Simulation summary

When the (11-20) surface of AgCrS2 [R3m] (3.5 Å film) is calculated with PBEsol, the work function φ is 4.84 eV.

When the (010) surface of TaNbN2 [Pmc21] (5.7 Å film) is calculated with PBE, the work function φ is 4.45 eV.

When a (110) film of GaCo (about 12 Å thick, with Ti for the outermost Ga) is calculated with revPBE, the work function φ is 4.08 eV.

We ran PBEsol on a (112̄0)-oriented surface of TiP [P6₃/mmc, hexagonal] (3.5 Å thin film) and found that its work function φ is 4.98 eV.

We ran vdW-DF-cx on a (110)-oriented slab of FePt (approximately 8 Å thick) and found that its work function φ is 4.89 eV.

We ran PBEsol on a (0001)-oriented surface of hcp Tl (13.9 Å thin film) and found that its work function φ is 3.57 eV. In the lab, Tl (P63/mmc) shows a work function of 3.68 eV (photoelectric).

When a (110)-oriented slab of Cu (~11 Å thick, outermost Cu replaced by Ag) is calculated with PBE+D3(BJ), the work function φ is 4.15 eV.

When a 2D sheet of WMo₂ReS₈ [Pm, monoclinic] (1 monolayer) is calculated with PBEsol, the work function φ is 4.31 eV.

When a (112̄0)-oriented surface of CoPd [P6̄m2, hexagonal] (8.0 Å thin film) is calculated with PBEsol, the work function φ is 4.72 eV.

We ran LDA on a (1 0 0)-oriented surface of HfZr₅Au₂Ag [Fmm2, orthorhombic] (4.6 Å thin film) and found that its work function φ is 3.49 eV.

When a (112̄0)-oriented surface of Nb₂CN [P3m1, trigonal] (9.8 Å thin film) is calculated with PBEsol, the work function φ is 3.92 eV.

We ran PBE on a (112̄0)-oriented surface of TaNbC [P3m1, trigonal] (4.7 Å thin film) and found that its work function φ is 3.53 eV.

When the (001) surface of C49 TiSi2 [Cmcm] (5.4 Å film) is calculated with LDA, the work function φ is 4.63 eV. When TiSi2 (Fddd) is measured, the work function is 3.95 eV.

When the (100) surface of RuCuAl4 [I422] (8.9 Å film) is calculated with PBE, the work function φ is 4.40 eV.

When a (1 1 1)-oriented surface of 3C-Ag (21.1 Å thin film) is calculated with PBE+D3, the work function φ is 4.45 eV. When it is measured, the work function is 4.53 eV (single crystal, (111) face, recommended from several methods).

We ran PBEsol on a (0 0 1)-oriented surface of rock-salt HfN (11.2 Å thin film) and found that its work function φ is 2.34 eV. In experiments on HfN (Fm-3m), the work function is 3.7 eV.